Computed values

[HSE06-D3(BJ)//r2SCAN+rVV10] amorphous SiO2 with 4.1 F per nm², etch step (*O)SiF3 + *Si-F → *O-*Si + SiF4(g) (SiF4 leaving, with a neighbour's F; once the site has reacted with 2 HF), at the Si that starts bonded to F at 1.56, F at 1.57, F at 1.57 and O at 1.60 Å, whose 1.60 Å bond breaks, 1.45 nm² cell (remark: r2SCAN+rVV10 missed its lab check on desorption; one patch of a glass that a learned potential made; one site of one small amorphous model; the surface is metastable, as it has a lower form): reaction energy (products separated) = 2.63 eV, E_des of the gaseous product = 0.46 eV
[r2SCAN+rVV10 on rescaled PBEsol geometries] WSi₂, (5 4 3̄)-oriented surface, C11b structure, unreconstructed, vicinal to (110) (remark: not checked against measurements): γ_surf = 2.85 J/m²